Simulation summary

Formula, Case, Functional, Remark, Core-level O 1s binding-energy shift (relative to its element's mean in the defect-free film) [eV]
"InGaZnO4 (amorphous, low density, 5.24 g/cm³)", "O atom (neighbours Ga at 2.05 Å (which has 5 O), In at 2.16 Å (5 O), In at 2.21 Å (4 O), In at 2.23 Å (5 O); 2.44 Å from the defect) at an O vacancy (charge 0; the missing O was bonded to 2 In and 1 Ga; nearest metals In at 2.4 Å, In at 2.5 Å, Ga at 3.1 Å, Ga at 3.4 Å and In at 3.5 Å)", HSE06 ΔSCF on r²SCAN geometries, not checked against measurements; a learned potential made the glass, 0.50